Calculated properties

- Y4Rh3Au [P4/mmm], neutral gold vacancy (VAu), 32-atom supercell: r2SCAN density of states within about 0.4 eV of the Fermi level 0.555 states/eV per atom
- BaAlGa3O7 [P63]: HSE06 theoretical band gap 5.22 eV
- reidite (zirconium silicate) [I41/a]: AM05 theoretical widest gap near the Fermi level 4.234 eV, theoretical gap between filled and empty levels 4.234 eV [measured: ZrSiO4 (amorphous): band gap 6.0 eV]
- Fe3Al [Fm-3m], Cu substituting for Fe (next to 8 Fe), 1 in 24: PBEsol substitution energy 0.56 eV
- Ti4CoSn [P4/mcc], (101) facet, 6.0-Å-thick slab: HSE06 theoretical band gap 0.00 eV
- Nb3W5 [Im-3m], neutral carbon interstitial (C_i), supercell of 32 atoms, under tungsten-rich conditions: HSE06 (remark: doubtful: it includes the strain energy of another functional's geometry) formation energy 0.29 eV
- 1T-tin disulfide, vanadium substituting for tin, substituted fraction x = 1/9: PBEsol+SOC theoretical gap between filled and empty levels 0.000 eV
- Ti2NbB4 [Immm], (100) facet, 7.6-Å-thick slab: HSE12+SOC work function 3.96 eV
- Sc5GeS4, (110) slab, ~12 Å thick ({210} of the parent cubic lattice), outermost Sc replaced by Y: HSEsol+SOC density of states within about 0.2 eV of the Fermi level 0.377 states/eV per atom
- Ag3Ga2, (0001) film, about 11 Å thick, with Sn for the outermost Ga: r2SCAN (remark: doubtful: the cells may differ in a second way, such as a distortion that only some of them made, so their differences needn't come from the stated change) work function 4.38 eV
- Pd2Au2AgCu2 [C2/m], (001) facet, 5.9-Å-thick slab: optB88-vdW (remark: doubtful: it includes the strain energy of another functional's geometry) surface energy 1.47 J/m2
- Hf2S3Se [Pm], 2D sheet, 2 monolayers: optB88-vdW hole mass (harmonic mean over directions) 0.235 m_e
- Ti2N2S [Cmc21], (010) facet, 8.9-Å-thick slab: HSE06 ionization potential 6.45 eV
- In2AlAs3 [P-3m1], (10-10) surface, 13.6 Å film: HSE06 density of states within about 0.2 eV of the Fermi level 0.221 states/eV per atom
- rocksaline MgMoN2, arsenic substituting for magnesium (AsMg), substituted fraction x = 1/8: r2SCAN+D3(BJ) theoretical widest gap near the Fermi level 0.927 eV, theoretical gap between filled and empty levels 0.000 eV
- TaVGe [Pnma], (010) facet, 3.4-Å-thick slab: HISS density of states within about 0.2 eV of the Fermi level 0.504 states/eV per atom